DFT results

At the r2SCAN meta-GGA level, W diffusion along the [1-100] symmetric tilt boundary with a (11-22) boundary plane in hcp Ru (remark: this method missed its lab check) shows an energy of W in the substitutional position above its ground-state configuration there of 0.00 eV and an energy of the W_Ru–V_Ru pair relative to the most stable W state there of 2.24 eV.